Calculated properties

| Crystal | Symmetry | Theory | Bulk modulus [GPa] |
|---|---|---|---|
| HfTeH₂ | #160 | PBEsol | 99 |
| Ba₃HfZr₂O₉ | #164 | MACE-MPA-0 (machine-learned potential) | 153 |